Pb4MgSe3Te2 (Cm) by LDA (remark: doubtful) -> electron effective mass 0.20 m_0